Calculated properties

Calculations on the (11-20) surface of YSeF [P63/mmc] (9.9 Å film) with DFT-HSE06 yield a VBM depth below vacuum of 7.09 eV.
With DFT-r2SCAN, we obtain for a Mn_Ti center in Ti2CAs [R-3m] (sublattice concentration 1/14) an energy of substitution of 2.45 eV.
With DFT (LDA), we obtain for an AgMgCl3(11-20) slab [R-3] (film thickness 13.0 Å) a conduction band minimum below the vacuum level of 4.56 eV.
Calculations on ZnCuPt2 [I4/mmm] with SOGGA yield a density of states within about 0.2 eV of the Fermi energy of 0.375 states/eV per atom and a mean Fermi speed of 7.544 10⁵ m/s.